* Ba2LaO6Ta in C2/m, No. 12, (010) slab, 9.1 Å thick: r2SCAN electron affinity (EA) 2.64 eV
* ordered GaTe0.5Se0.5, 2D slab: PBE+D3(BJ) (remark: doubtful) electron affinity (EA) 3.82 eV